Calculated properties

[PBEsol] Mg2HgCdTe4 [P3m1]: elastic tensor component C33 = 62.61 GPa, elastic tensor component C44 = 10.14 GPa, Poisson's ratio (Voigt–Reuss–Hill average) = 0.358, longitudinal wave velocity of the polycrystalline aggregate = 3.209 km s⁻¹, transverse acoustic velocity vT in polycrystalline form = 1.510 km s⁻¹, elastic-constant Debye temperature TD = 156.2 K
[SOGGA] CuTa2Sb3 [P-4m2]: elastic tensor component C33 = 276.7 GPa, elastic tensor component C44 = 91.41 GPa, Poisson's ratio (Voigt–Reuss–Hill average) = 0.257, longitudinal wave velocity of the polycrystalline aggregate = 4.774 km s⁻¹, transverse acoustic velocity vT in polycrystalline form = 2.729 km s⁻¹, elastic-constant Debye temperature TD = 338.0 K
[PBEsol] hexagonal CoMoAs₂ [P6₃/mmc, hexagonal]: elastic tensor component C33 = 352.9 GPa, elastic tensor component C44 = 150.5 GPa, Poisson's ratio (Voigt–Reuss–Hill average) = 0.276, longitudinal wave velocity of the polycrystalline aggregate = 6.168 km s⁻¹, transverse acoustic velocity vT in polycrystalline form = 3.433 km s⁻¹, elastic-constant Debye temperature TD = 466.5 K
[r2SCAN] tetragonal Ti₄MnMoNi₂ [P4/mmm, tetragonal]: elastic tensor component C33 = 307.4 GPa, elastic tensor component C44 = 39.51 GPa, Poisson's ratio (Voigt–Reuss–Hill average) = 0.349, longitudinal wave velocity of the polycrystalline aggregate = 6.095 km s⁻¹, transverse acoustic velocity vT in polycrystalline form = 2.938 km s⁻¹, elastic-constant Debye temperature TD = 409.2 K
[HISS] hexagonal HgScAu [P6̄2m, hexagonal]: elastic tensor component C33 = 115.0 GPa, elastic tensor component C44 = 41.29 GPa, Poisson's ratio (Voigt–Reuss–Hill average) = 0.330, longitudinal wave velocity of the polycrystalline aggregate = 3.582 km s⁻¹, transverse acoustic velocity vT in polycrystalline form = 1.803 km s⁻¹, elastic-constant Debye temperature TD = 221.5 K
[r2SCAN] tetragonal Al₇AsSb₆ [I4̄m2, tetragonal]: elastic tensor component C33 = 88.59 GPa, elastic tensor component C44 = 42.67 GPa, Poisson's ratio (Voigt–Reuss–Hill average) = 0.256, Vickers hardness HV from an empirical formula = 5.101 GPa, longitudinal wave velocity of the polycrystalline aggregate = 4.985 km s⁻¹, transverse acoustic velocity vT in polycrystalline form = 2.855 km s⁻¹
[HSE06] hexagonal ordered Mo₀.₅W₀.₅C [P6̄m2, hexagonal]: elastic tensor component C33 = 1004 GPa, elastic tensor component C44 = 320.3 GPa, Poisson's ratio (Voigt–Reuss–Hill average) = 0.210, longitudinal wave velocity of the polycrystalline aggregate = 8.036 km s⁻¹, transverse acoustic velocity vT in polycrystalline form = 4.868 km s⁻¹, elastic-constant Debye temperature TD = 738.5 K
[r2SCAN] hexagonal Ni₂Te [P6₃/mmc, hexagonal]: elastic tensor component C33 = 153.4 GPa, elastic tensor component C44 = 50.08 GPa, Poisson's ratio (Voigt–Reuss–Hill average) = 0.390, longitudinal wave velocity of the polycrystalline aggregate = 4.317 km s⁻¹, transverse acoustic velocity vT in polycrystalline form = 1.834 km s⁻¹, elastic-constant Debye temperature TD = 247.5 K
[PBEsol] Mn2FeZnC [P4/mmm]: elastic tensor component C33 = 401.6 GPa, elastic tensor component C44 = 79.30 GPa, largest local magnetic moment (spin contribution) = 2.236 μ_B, Poisson's ratio (Voigt–Reuss–Hill average) = 0.299, longitudinal wave velocity of the polycrystalline aggregate = 5.922 km s⁻¹, transverse acoustic velocity vT in polycrystalline form = 3.173 km s⁻¹
[HSE12s] trigonal Ti₄Si₂CN [P3̄m1, trigonal]: elastic tensor component C33 = 404.4 GPa, elastic tensor component C44 = 168.0 GPa, Poisson's ratio (Voigt–Reuss–Hill average) = 0.211, longitudinal wave velocity of the polycrystalline aggregate = 9.188 km s⁻¹, transverse acoustic velocity vT in polycrystalline form = 5.558 km s⁻¹, elastic-constant Debye temperature TD = 792.8 K
[PBEsol] W5SiN6 [P3m1]: elastic tensor component C33 = 621.2 GPa, elastic tensor component C44 = 66.43 GPa, Poisson's ratio (Voigt–Reuss–Hill average) = 0.379, longitudinal wave velocity of the polycrystalline aggregate = 5.734 km s⁻¹, transverse acoustic velocity vT in polycrystalline form = 2.535 km s⁻¹, elastic-constant Debye temperature TD = 381.4 K
[HSE06] rhombohedral TaW₂N₃ [R32, rhombohedral], on the lattice of TaV2N3: elastic tensor component C33 = 1174 GPa, elastic tensor component C44 = 285.3 GPa, Poisson's ratio (Voigt–Reuss–Hill average) = 0.298, longitudinal wave velocity of the polycrystalline aggregate = 7.594 km s⁻¹, transverse acoustic velocity vT in polycrystalline form = 4.073 km s⁻¹, elastic-constant Debye temperature TD = 647.0 K
[r2SCAN] SrB2S4 [R-3]: elastic tensor component C33 = 28.60 GPa, elastic tensor component C44 = 4.21 GPa, Poisson's ratio (Voigt–Reuss–Hill average) = 0.336
[PBEsol] LaKSeTe [R3m], on the lattice of LaTlSeTe: elastic tensor component C33 = 47.13 GPa, elastic tensor component C44 = 22.15 GPa, Poisson's ratio (Voigt–Reuss–Hill average) = 0.268, longitudinal wave velocity of the polycrystalline aggregate = 3.556 km s⁻¹, transverse acoustic velocity vT in polycrystalline form = 2.002 km s⁻¹, elastic-constant Debye temperature TD = 206.0 K
[r²SCAN+D3(BJ)] trigonal TiSn₂NbSe₈ [P3m1, trigonal]: elastic tensor component C33 = 36.48 GPa, elastic tensor component C44 = 10.59 GPa, Poisson's ratio (Voigt–Reuss–Hill average) = 0.236
[HSE06+D3] trigonal TeSbCl [P3m1, trigonal]: elastic tensor component C33 = 19.56 GPa, elastic tensor component C44 = 6.71 GPa, Poisson's ratio (Voigt–Reuss–Hill average) = 0.243